An In atom (bonded to 5 O; to 6 O without the defect; 2.41 Å from the defect) at an O vacancy holding one H (charge +1; as H on metal; the missing O was bonded to 2 In and 2 Zn; nearest metals Zn at 1.9 Å, In at 2.0 Å, In at 2.4 Å, Zn at 2.5 Å and Zn at 3.8 Å) in amorphous form of InGaZnO₄ was studied in LAK on r2SCAN geometries (remark: such values missed their lab check, which had only other elements; a learned potential made the glass; the sign means little, as η is near 1), where its ¹¹⁵In quadrupole coupling C_Q (eQV_zz/h) equals -239 MHz.